With DFT (LDA), we obtain for CuNd2O4 in I4/mmm (under uniaxial strain of +0.75% in the [001] direction) an average transverse strain of -0.119 %. With DFT-PBE, we obtain for elpasolite YLiCs2Cl6 a me* of 1.57 m_0. Calculations on ScGe2TaO6 in Fm-3m (1.5 GPa) with DFT-PBE (remark: doubtful) yield an orientationally averaged effective hole mass (harmonic average) of 1.624 m_0. Calculations on Ga2InAs3 in Imm2 (ε_biax = +0.5% in the (010) plane) with DFT-PBEsol (remark: without LO-TO splitting) yield a top zone-centre optical mode of 256 cm⁻¹. Calculations on V2Zr3CN4 in R-3m with PET-OMat-S (machine-learned potential) yield an atomic volume of 10.9 Å3/atom. With DFT-PBEsol, we obtain for VNbC2 in P-6m2 (-3% biaxial strain in the (0001) plane) an out-of-plane strain normal to (0001) of 3.012 %. Calculations on SiC in P3m1 with vdW-DF-cx (remark: doubtful: it includes the strain energy of another functional's geometry) yield a formation energy of 0.48 eV/atom. Experiment gives SiC (phase not stated) a formation enthalpy of -65.3 kJ/mol (298 K). Calculations on In2GeSiO7 in Cm (+1.5% uniaxial strain along [100], other dimensions held) with PBE+D3(BJ) yield a me* of 0.29 m_0.